HSE06 predicts that a nearest-neighbor Cl(C)–Vac(Si) pair in 4H-CSi (4H polytype, charge +2, spin 3/2, on the hexagonal site of Si and the quasi-cubic site of C, about Cs symmetry, nucleus: Cl with 3 Si at 2.29 to 2.34 Å, part of the defect, 3.04 Å from the atom with the most spin) (remark: a state with opposed spins is lower; the ground state is unsure; the isotropic part lacks core polarization; in a test radical the isotropic part was over 25% off the all-electron value) has a ³⁵Cl HFC tensor principal component (smallest in magnitude) of 16.2 MHz, a principal component of A(³⁵Cl) with the second-largest magnitude of 16.5 MHz and a ³⁵Cl HFC tensor principal component (largest in magnitude) of 22.4 MHz. HSE06 predicts that Cl on O's site next to a vacancy of O in monoclinic ZrO2 (P21/c) (charge -2, spin 1/2, on the O site with 4 Zr at a mean 2.21 Å and the O site with 3 Zr at a mean 2.09 Å, about C1 symmetry, nucleus: Cl with 3 Zr at 2.41 to 2.59 Å and 3 O at 2.67 to 2.73 Å, part of the defect, 4.38 Å from the atom with the most spin) (remark: the isotropic part lacks core polarization; in a test radical the isotropic part was over 25% off the all-electron value) has a ³⁵Cl HFC tensor principal component (smallest in magnitude) of -0.12 MHz, a principal component of A(³⁵Cl) with the second-largest magnitude of 0.43 MHz and a ³⁵Cl HFC tensor principal component (largest in magnitude) of 1.02 MHz.